According to LAK on r2SCAN geometries, F-43m InAs containing 5.6×10²⁰ cm⁻³ of Zr_In defects (3.12% of In sites) (periodic array of neutral dopants, at the undoped r2SCAN+rVV10 lattice, site symmetry 222, no spin-orbit coupling) (remark: not checked against measurements; another form is close in energy, and other methods may prefer it; dopant states pin the Fermi level, so the carrier count is an estimate) has a mean energy of the third-lowest majority-spin Zr d level in the conduction band above the valence band edge of 2.27 eV, a bottom of the third-lowest majority-spin Zr d level in the conduction band (above the valence band edge) of 2.03 eV, a top of the third-lowest majority-spin Zr d level in the conduction band (above the valence band edge) of 2.40 eV, an occupancy of the third-lowest spin-majority Zr-derived d level within the CB of 0.0 % and a share on Zr of the third-lowest majority-spin Zr d level in the conduction band of 27 %.